Calculated properties

Crystal & System & Theory & Remark & E$_{B}$(C 1s) (adsorbate-free surface E$_{vac}$ = 0, calibrated to one experimental line) [eV] \\
\hline
clean monoclinic HfO$_{2}$(001) surface & C atom (bonded to 2 H, C and Ga, and to Hf of the surface) of intact adsorbed GaEt3, at a coverage of 0.95/nm² & HSE06 ΔSCF on r²SCAN+rVV10 geometries & its lab check passed, but had no case like this; the surface is metastable, as it has a lower form & 289.34 \\